Calculated properties

- RuRb₂O₄ [#62]: DFT-r2SCAN conduction-band effective mass 36.00 m₀
- MnCuCs₂Br₆ [#129]: r2SCAN+U+rVV10 conduction-band effective mass 0.84 m₀
- UBa₂Na₃O₆ [#12]: r2SCAN+U conduction-band effective mass 2.30 m₀
- CuTe₂I [#14]: r2SCAN+rVV10 conduction-band effective mass 1.00 m₀
- BiLiKCs [#160]: r2SCAN+rVV10 conduction-band effective mass 0.13 m₀
- AlIn₅Cl₈ [#216]: r2SCAN+rVV10 conduction-band effective mass 1.50 m₀
- CsH₂PO₃ [#14]: DFT-r2SCAN conduction-band effective mass 3.10 m₀
- SrGeTeO6 [P-31c]: DFT-r2SCAN conduction-band effective mass 0.49 m₀
- WPb₂Li₂O₆ [#147]: r2SCAN+rVV10 conduction-band effective mass 0.67 m₀
- YCl₄ [#12]: r2SCAN+rVV10 conduction-band effective mass 2.90 m₀
- MgK₃Cs₃F₈ [#166]: DFT-r2SCAN conduction-band effective mass 0.71 m₀
- CdNa₂Cl₄ [#55]: DFT-r2SCAN conduction-band effective mass 0.45 m₀
- La2ZnPtO6 [P21/c]: DFT-r2SCAN conduction-band effective mass 1.20 m₀
- Ga2Al4O9 [P-3c1]: DFT-r2SCAN conduction-band effective mass 0.38 m₀
- C₁₄H₁₄Cl₂N₄Zn [#4]: r2SCAN+rVV10 conduction-band effective mass 5.30 m₀
- C₁₇H₁₄O₅S [#2]: r2SCAN+rVV10 conduction-band effective mass 3.90 m₀